TlBiSb (P63/mmc)
functional: r2SCAN+rVV10
total magnetic moment per atom: 0.00 μB per atom

Nb2BS MAX phase
functional: r2SCAN+rVV10
formation energy from the elements: -1.04 eV/atom